* Ruddlesden-Popper Ba2O4Zr in I4/mmm: HSE κ_ph(300 K) along a from HSE06 Boltzmann transport calculations 3.52 W m-1 K-1, phononic thermal conductivity κ_ph parallel to the crystallographic b axis at 300 K from the BTE at the HSE06 level 3.52 W m-1 K-1, phonon thermal conductivity along c at 300 K from Boltzmann transport calculations with the HSE06 hybrid functional 2.65 W m-1 K-1, cutoff MFP giving half of the total lattice thermal conductivity at 300 K by the BTE with the HSE06 hybrid functional 6.5 nm, direction-averaged LTC in the isotopically pure limit at 300 K (phonon BTE at the HSE06 level) 3.24 W m-1 K-1, HSE06-BTE ratio of four-phonon to total scattering for heat-conducting modes at T = 300 K 21.1 %
* PbCl2-type ThS2 in Pnma: optB86b-vdW magnetization M 0.00 Bohr magnetons per atom
* Al2N2O3SiSr in P2_12_12_1: perturbation theory (r²SCAN) ε_∞ (AMSET input) 3.3
* Ag3In2 in P-3m1, (0001)-oriented surface: r²SCAN specific surface energy 0.89 J/m²
* Ge2Se6Si in C2/c: r²SCAN+rVV10 highest principal lattice thermal conductivity (LTC) at 300 K from an r2SCAN phonon BTE calculation 1.26 W m-1 K-1
* FeSn2 in I4/mcm: r²SCAN bulk modulus B_0 81 GPa
* CaPr2Cu4P4 in P-3m1: r²SCAN energy width of the hyperbolic regime 0.00 eV, chroma C* 3, L* 73.7, a* value 1, CIE 1976 colour parameter b* 3, solar absorptance of a flat surface 55 %
* Nb2Cr2C3 in R-3m, (10-14) surface: r²SCAN WF 3.76 eV
* Hf2Sb3Te in P2_1/m: r²SCAN+rVV10 bulk modulus B_0 82 GPa
* Ba8Ti3Nb4O24 in P3m1: r²SCANh, of the electrons alone, at long wavelengths birefringence 0.063, index of refraction (n) 2.144
* AgInSnSe4 in I-4: HSE06+D3 E_form -0.46 eV/atom
* As3Ge3K in Pnma: HSE computed min. direct gap 1.30 eV